First-principles data

[DFT-r2SCAN] monoclinic hafnium oxide (P2_1/c), Li_i-La_Hf, minimum-energy configuration at every charge state (remark: the supercell may bias an open shell's anisotropy; not checked against measurements): slope of the formation energy with tensile biaxial strain in the (001) plane (charge +2, Fermi level at the valence band top) = -259 meV/%, slope of the formation energy with tensile strain under uniaxial stress along [100] (charge +2, Fermi level at the valence band top) = -13 meV/%
[DFT-r2SCAN] alpha-alumina (R-3c), Sc_Al center, minimum-energy configuration at every charge state (remark: the supercell may bias an open shell's anisotropy; not checked against measurements): slope of the formation energy with tensile biaxial strain in the (001) plane (charge -1, Fermi level at the valence band top) = -432 meV/%, slope of the formation energy with tensile strain under uniaxial stress along [100] (charge -1, Fermi level at the valence band top, minimum over orientations) = -152 meV/%, slope of the formation energy with tensile strain under uniaxial stress along [100] (charge -1, Fermi level at the valence band top, maximum over orientations) = -152 meV/%
[DFT-r2SCAN] cassiterite (tin dioxide), Co_Sn center, minimum-energy configuration at every charge state (remark: the spin is unsure; the supercell may bias an open shell's anisotropy; not checked against measurements): slope of the formation energy with tensile biaxial strain in the (001) plane (charge +1, Fermi level at the valence band top) = 142 meV/%, slope of the formation energy with tensile strain under uniaxial stress along [100] (charge +1, Fermi level at the valence band top) = 28 meV/%
[DFT-HSE06] cuprite cuprous oxide, N_O-N_O, minimum-energy configuration at every charge state (remark: the spin is unsure; the supercell may bias an open shell's anisotropy; not checked against measurements): slope of the formation energy with tensile biaxial strain in the (001) plane (charge 0, minimum over orientations) = -14 meV/%, slope of the formation energy with tensile biaxial strain in the (001) plane (charge 0, maximum over orientations) = 40 meV/%, slope of the formation energy with tensile strain under uniaxial stress along [110] (charge 0, minimum over orientations) = -7 meV/%, slope of the formation energy with tensile strain under uniaxial stress along [110] (charge 0, maximum over orientations) = 14 meV/%
[DD-r2SCAN] cubic calcium fluoride, Y_Ca-O_F, minimum-energy configuration at every charge state (remark: the supercell may bias an open shell's anisotropy; not checked against measurements): slope of the formation energy with tensile biaxial strain in the (001) plane (charge +1, Fermi level at the valence band top, minimum over orientations) = -55 meV/%, slope of the formation energy with tensile biaxial strain in the (001) plane (charge +1, Fermi level at the valence band top, maximum over orientations) = -4 meV/%, slope of the formation energy with tensile strain under uniaxial stress along [110] (charge +1, Fermi level at the valence band top, minimum over orientations) = -20 meV/%, slope of the formation energy with tensile strain under uniaxial stress along [110] (charge +1, Fermi level at the valence band top, maximum over orientations) = -1 meV/%
[DD-r2SCAN] hafnon (hafnium silicate), Fe_Hf center, minimum-energy configuration at every charge state (remark: the supercell may bias an open shell's anisotropy; not checked against measurements): slope of the formation energy with tensile biaxial strain in the (001) plane (charge -2, Fermi level at the valence band top) = -45 meV/%, slope of the formation energy with tensile strain under uniaxial stress along [100] (charge -2, Fermi level at the valence band top) = -21 meV/%
[DD-r2SCAN] C-type yttrium oxide, N_O-Al_Y, minimum-energy configuration at every charge state (remark: the supercell may bias an open shell's anisotropy; not checked against measurements): slope of the formation energy with tensile biaxial strain in the (001) plane (charge 0, minimum over orientations) = 69 meV/%, slope of the formation energy with tensile biaxial strain in the (001) plane (charge 0, maximum over orientations) = 136 meV/%, slope of the formation energy with tensile strain under uniaxial stress along [110] (charge 0, minimum over orientations) = 15 meV/%, slope of the formation energy with tensile strain under uniaxial stress along [110] (charge 0, maximum over orientations) = 72 meV/%
[DFT-r2SCAN] monoclinic gallium oxide, Ti_Ga-Li_Ga, minimum-energy configuration at every charge state (remark: the supercell may bias an open shell's anisotropy; not checked against measurements): slope of the formation energy with tensile biaxial strain in the (001) plane (charge 0) = -72 meV/%, slope of the formation energy with tensile strain under uniaxial stress along [100] (charge 0) = -46 meV/%